Simulation summary

Compound	Theory	log₁₀ of the forward rate constant k_f (s⁻¹) at 200 °C	log₁₀ of the forward rate constant k_f (s⁻¹) at 300 °C	log₁₀ of the forward rate constant k_f (s⁻¹) at 400 °C	Base-10 logarithm of the per-site reverse rate constant in s⁻¹ at 300 °C and unit coverages
surface reaction CH₃C(C)CHC(C)C_ads → CH₃C(C)CHCC_ads + C_ads over Ru(0001)	harmonic transition-state theory on RPBE//rev-vdW-DF2	3.6	5.4	6.6	2.1